DFT results

| Compound | System | Functional | Remark | Result |
|---|---|---|---|---|
| monoclinic hafnium oxide | Si–N defect pair (Si$_{\mathrm{Hf}}$–N$_{\mathrm{i}}$), lowest formation energy configuration for each q | DD-r2SCAN | not checked against measurements | lowest principal value of the elastic dipole (positive if it expands the crystal) (charge +1, Fermi level at the valence band top) -2.4 eV; middle principal value of the elastic dipole (positive if it expands the crystal) (charge +1, Fermi level at the valence band top) 5.6 eV; highest principal value of the elastic dipole (positive if it expands the crystal) (charge +1, Fermi level at the valence band top) 10.1 eV |
| 4H-silicon carbide | B interstitial (B$_{\mathrm{i}}$), lowest formation energy configuration for each q | r²SCAN | not checked against measurements | lowest principal value of the elastic dipole (positive if it expands the crystal) (charge +3, Fermi level at the valence band top) -6.3 eV; middle principal value of the elastic dipole (positive if it expands the crystal) (charge +3, Fermi level at the valence band top) 7.5 eV; highest principal value of the elastic dipole (positive if it expands the crystal) (charge +3, Fermi level at the valence band top) 7.5 eV |